Calculated properties

When CoTaNbSe<sub>6</sub> [Cm] is calculated with DFT-LDA (remark: doubtful: it includes the strain energy of another functional's geometry), the mixing enthalpy with respect to C2/m CoTa<sub>2</sub>Se<sub>6</sub> and C2/m CoNb<sub>2</sub>Se<sub>6</sub> is -0.117 meV/atom.